transition-state theory on rev-vdW-DF2//r²SCAN+rVV10 gives the reaction RuO4 → RuO4 (which only trades O with the surface, and is left with no bond to it) on SiO2 (amorphous, Si-CH3 surface density 4.1/nm²) (1.45 nm² slab cell, gas phase at 10 Pa) (remark: this method missed its lab check on sticking probabilities; a lower path may exist; a lower, reacted state exists; a product has no bond to the surface, and might desorb; may include the release of crowding strain; one patch of a glass that a learned potential made; other bonds change too; the saddle may be that of another motion; the slab may have a lower form; with estimated vibrations) a log10 of the net rate per site in s⁻¹ at 150 °C, ignoring competing reactions of -23.7, a log10 of the net rate per site in s⁻¹ at 250 °C, ignoring competing reactions of -19.2, a log10 of the net rate per site in s⁻¹ at 350 °C, ignoring competing reactions of -16.0 and a log10 of the net rate per site in s⁻¹ at 450 °C, ignoring competing reactions of -13.7. r²SCAN-D4/SMD//B3LYP-D4 with no outer waters predicts that the aqueous conversion of [Al(C2H4NO2)2(H2O)2]⁺ (octahedral, singlet, ligand bound by 2 amine N and 2 carboxyl O) to [Al(C2H4NO2)(C2H5NO2)(OH)(H2O)2]⁺ (octahedral, singlet, ligand bound by 1 amine N and 2 carboxyl O, protonated at amine N) (balanced by liquid water; ligand, in any protonation state: glycinate) (remark: not checked against measurements) has a change in standard Gibbs free energy at 25 °C of 9.5 kJ/mol. rev-vdW-DF2 gives Rh(CH3NC(CH2)NCH3) adsorbed on Si-terminated MnP-type RhSi(011) (axes b < a < c) a net QTAIM charge on the adsorbate of -1.65 e, a ΔΦ upon adsorption (1 adsorbate per 1.58 nm²) of -0.49 eV and a highest adsorbate normal-mode frequency (harmonic approximation) of 3053 cm-1. r²SCAN+rVV10 predicts that an inhibitor layer of trimethylamine (bound by NMe3 → C3H8N* + ½ H2) on bare Mo(110) (1.54 nm² cell, 0.7 molecules per nm²) (remark: its electronic state is in doubt) has a Φ of 4.03 eV. optB88-vdW//r²SCAN+rVV10 gives the reaction RuCp2 → C10H9Ru* + H* (by C-H scission; RuCp2 = bis(cyclopentadienyl)ruthenium) at a full inhibitor layer of trimethoxy(propyl)silane (bound by Si(nPr)(OMe)3 → SiC6H15O3* + ½ H2; 1.9 per nm²), less one molecule per cell, on clean Ru(0001) (1.57 nm² surface unit cell) (remark: not checked against measurements) a ΔE, separated reactants → adsorbed products of -1.56 eV. ωB97M-V//ωB97X-D3(BJ) predicts that gaseous NbCl4(PH3) (name: tetrachloro(phosphine)niobium) (remark: not checked against measurements) has an AEA of 2.65 eV. optB88-vdW//rev-vdW-DF2 gives CF2C(O)CHC(CF3)O* → CF2C(O)CHC(CF2)O* + F* on Cu(111) (remark: the same calculation in rev-vdW-DF2 missed its lab check) an energy barrier for the surface reaction from the adsorbed initial state of 0.81 eV. rev-vdW-DF2 gives O substituting for one Sc atom in the outermost atomic layer of Sc-terminated ScSi(010) (axes c < a < b, O relaxes off the site) (remark: this method missed its lab check on pure metals; run without spin, though it may be magnetic; metastable, as the impurity lies lower away from the site) a substitution energy of O for Sc (O referenced to gas-phase H2O minus H2, Sc to solid Sc) of 1.12 eV and a segregation energy relative to the equivalent site 4.8 Å below the surface (negative if this site is favored) of -1.08 eV. scalar-relativistic Hartree-Fock predicts that a neutral Tl atom interacting with a neutral Bi atom in vacuum (lowest-lying state found, central collision (b = 0), energy in the centre-of-mass frame) (remark: not checked against measurements; lacks spin-orbit coupling, which matters here) has a classical turning point at 1 eV of 2.459 Å, a classical turning point at 3 eV of 2.230 Å, a classical turning point at 10 eV of 1.933 Å, a classical turning point at 30 eV of 1.644 Å and a classical turning point at 100 eV of 1.348 Å. HSE06 on r²SCAN geometries gives an O atom (bonded to 1 In and 2 Zn; to 2 In and 1 Zn without the defect; 3.91 Å from the defect) at an O vacancy holding one H (charge -1; as H on metal; the missing O was bonded to 1 In, 1 Ga and 1 Zn; nearest metals Ga at 1.8 Å, Zn at 2.0 Å, In at 2.5 Å, Zn at 3.0 Å and Zn at 3.3 Å) in amorphous In-Ga-Zn oxide (In:Ga:Zn = 2:1:2) (remark: such values missed their lab check; a learned potential made the glass; it may ionize in a larger cell; metals trap two of the electrons, and in HSE06 such forms are almost never as stable as charge +1; includes a lasting rearrangement of the glass) a ¹⁷O quadrupolar coupling constant C_Q of 3.92 MHz. HSE06 on r²SCAN geometries predicts that an In atom (bonded to 5 O; 3.74 Å from the defect) at interstitial H (charge -1; as a hydroxyl; nearest metals Ga at 2.4 Å, Ga at 2.5 Å, Zn at 2.5 Å, Zn at 2.7 Å and In at 2.9 Å) in low-density amorphous InGaZnO4 (5.53 g/cm³) (remark: such values missed their lab check, which had only other elements; a learned potential made the glass; metals trap two of the electrons, and in HSE06 such forms are almost never as stable as charge +1; includes a lasting rearrangement of the glass) has a ¹¹⁵In NMR quadrupolar coupling parameter C_Q of -172 MHz. TASK on r²SCAN geometries gives the (111) CTB in BN in F-43m (rotational twin, εzz = +3% (z normal to the twin plane), with the work term at that fixed stress included, one twin every 34 Å) (remark: not checked against measurements; a shift away from the gap comes only from the repetition) a calculated decrease in band gap of -0.053 eV, a ΔE_VBM (E_VBM minus that of the perfect crystal) of 0.013 eV and a conduction band minimum relative to that of the pristine bulk of 0.066 eV. DD-r²SCAN predicts that interstitial Au (Au_i) in alpha-Al2O3 in R-3c (M_tot = 0 μ_B at q = +1, M_tot = 1 μ_B at q = 0, metastable state at q = 0) (remark: one charge is never the lowest (negative U); it has rearranged away from the named sites; from an extrapolated curve; such values missed their lab check) has a relaxation energy in charge state 0, from the equilibrium geometry of charge state +1 of 1.50 eV and a S (q = 0, from the q = +1 geometry) of 40. ωB97X-D3(BJ) gives the gas-phase ligand exchange Ni(CH2CHCH2)Cp + Zn(C2H5)2 → Ni(C2H5)Cp + Zn(CH2CHCH2)(C2H5) a R_Ni–C (reacting bond in reactant 1) of 1.94 Å, a Mayer bond order of the reacting Ni-C bond in the first reactant of 1.96, a net charge on the Ni atom in reactant 1 by Hirshfeld partitioning of 0.10 e, an internuclear distance of the reacting Zn–C bond in the second reactant of 1.96 Å, a MBO of the reacting Zn–C bond in reactant 2 of 0.97 and a Hirshfeld partial charge on the Zn atom of the second reactant of 0.48 e. rev-vdW-DF2 predicts that the reaction SiH4* → SiH3* + H* on Si-terminated tetragonal MoSi2(112) precovered with 7.3 O per nm² (1.24 nm² cell) (remark: this method missed its lab check on clean surfaces' barriers; the surface itself rearranges; the layer rearranges into a lower form than its reference; the layer has a lower arrangement that the search missed; counts from the reactant's rearranged layer; may include a further rebuilding of the surface) has an energy barrier for the surface reaction from the adsorbed initial state of 0.70 eV and a reverse activation barrier from the separately adsorbed products of 1.88 eV. DFT (LDA) predicts that Pca21-phase Hf0.5Zr0.5O2 doped with 6.25% Al and 3.12% Ge (cation-site basis) and containing 1.56% compensating O vacancies (O-site basis) (fully relaxed, one Zr15Hf14Al2GeO63 SQS, lowest unconstrained polarization switching pathway found for 32 f.u.) (remark: not checked against measurements) has a polarization switching barrier of 24.0 meV per formula unit.